Computed values

formula & case & theory & remark & result \\
\hline
gas-phase ligand-exchange reaction MoOCl4 + AlH3 → MoH(O)Cl3 + AlH2Cl & - & ωB97X-D3(BJ) & - & distance between the newly bonded Al and Cl atoms in the second product 2.10 Å; second-product Mayer bond order for the newly created Al–Cl bond 1.18; Hirshfeld charge of the aluminum atom in the second product 0.52 e \\
Si(100)-(2×1), with one Cl on each dimer atom & one impact of a neutral 15 eV Ar atom, incident along the normal, aimed at a point 0.1 Å from the middle of the widest gap between the top atoms, on a line that passes 1.90 Å from Si 1.2 Å below the top and 0.15 Å from Si 2.5 Å below the top, slab at 0 K, depths below the host's highest atom, negative above it & r²SCAN molecular dynamics & one trajectory, not a mean & instantaneous penetration depth of the projectile at 1.3 fs -4.63 Å; instantaneous penetration depth of the projectile at 8.9 fs -3.98 Å; instantaneous penetration depth of the projectile at 16.6 fs -3.33 Å; instantaneous penetration depth of the projectile at 24.4 fs -2.68 Å; instantaneous penetration depth of the projectile at 32.3 fs -2.03 Å; instantaneous penetration depth of the projectile at 40.4 fs -1.38 Å \\
amorphous InGaO_x (In/Ga = 1/5) & In atom (neighbours O at 2.10, 2.13, 2.14, 2.24 and 2.58 Å; nearest metal Ga at 3.12 Å; 3.55 Å from the defect) with the most spin in its sphere at an O vacancy holding one H (charge 0; as H on metal; the missing O was bonded to 3 Ga; nearest metals Ga at 1.7 Å, Ga at 1.8 Å, Ga at 2.2 Å, Ga at 3.4 Å and Ga at 3.5 Å) & LAK on r²SCAN geometries & not checked against measurements; a learned potential made the glass; it may ionize in a larger cell; the isotropic part lacks core polarization; this form is never the stable one in HSE06 & isotropic part of the ¹¹⁵In hyperfine tensor 3289 MHz; ¹¹⁵In A-tensor principal value (smallest by absolute value) 3230 MHz; ¹¹⁵In hyperfine coupling tensor principal component (intermediate in magnitude) 3232 MHz; principal value of A(¹¹⁵In) with the largest magnitude 3405 MHz \\
HF/H3PO4-induced Si–O scission in SiF3-OSi(OH)3 (a cluster mimicking SiO2) in aqueous medium & 3 further explicit waters, etchant at 1 mol/L, its parts already together, associative path & LC-ωPBE-D3(BJ)/SMD//B3LYP-D4 & this method missed its lab check; the change with temperature is unreliable & log10 of the Eyring rate constant per bond (s⁻¹) at 80 °C and 1 M preassociated etchant 5.6; log10 of the Eyring rate constant per bond (s⁻¹) at 160 °C and 1 M preassociated etchant 4.7 \\